O vacancy with added N near the amorphous Al$_{2}$O$_{3}$/amorphous InGa$_{3}$Zn$_{2}$O$_{8}$ interface (distance from interface 1 into the amorphous Al$_{2}$O$_{3}$: 1.2 Å) was studied in DFT-HSE06 (remark: one site in one model; this method missed its lab check), where its isotropic N-14 hyperfine coupling constant of the atom with the largest spin density, charge state +2 equals 31.8 MHz.